Crystal & Space group & Case & Method & Remark & Formation energy [eV] \\
\hline
Ba4BiTeO & Cmcm & neutral Te vacancy, 28-atom cell, from the pure elements & PET-MAD-S 1.6 (machine-learned potential) & - & 5.01 \\
triclinic Bi5SbS4Te5 & #1 & neutral Bi on the Te site (Bi(Te)) (next to 2 Bi and 1 Sb), 30-atom cell, μ_i = μ_i(pure element) & rVV10 & - & 0.56 \\
In2GaAl2As5 & Imm2 & neutral Li interstitial, 30-atom cell, from the pure elements & LDA & doubtful: it includes the strain energy of another functional's geometry & -0.01 \\
La2Pd4NiSb3 & P-4m2 & neutral La vacancy, 30-atom cell, from the pure elements & r2SCAN & - & 4.43 \\
monoclinic Ta5Nb2MoC8 & #12 & neutral B at an interstitial site (B(i)), 32-atom cell, μ_i = μ_i(pure element) & mBEEF & doubtful: it includes the strain energy of another functional's geometry & 2.52 \\
cubic Cu6NbO8 & #225 & neutral O vacancy (V(O)), 30-atom cell, μ_i = μ_i(pure element) & PBEsol & - & 1.34 \\
tetragonal TiMo8 & #139 & neutral H at an interstitial site (H(i)), 27-atom simulation cell, Ti-rich chemical potentials & r²SCAN+rVV10 & - & 0.00 \\
tetragonal VNiGa & #107 & neutral Ni vacancy (Vac(Ni)), 27-atom cell, μ_i = μ_i(pure element) & PBEsol & - & 1.54 \\
tetragonal PdCuAl2 & #123 & neutral Cu vacancy (V(Cu)), 32-atom cell, μ_i = μ_i(pure element) & r²SCAN+rVV10 & - & 0.54 \\
triclinic HSbS2 & #2 & neutral Sb vacancy (V(Sb)), 32-atom cell, μ_i = μ_i(pure element) & rVV10 & - & 2.78 \\
monoclinic In6NAs5 & #8 & neutral H at an interstitial site (H(i)), 36-atom cell, μ_i = μ_i(pure element) & r2SCAN & - & 0.28 \\
orthorhombic Hf2CrN3 & #71 & neutral H at an interstitial site (H(i)), 30-atom cell, μ_i = μ_i(pure element) & optB88-vdW & doubtful: it includes the strain energy of another functional's geometry & 1.80 \\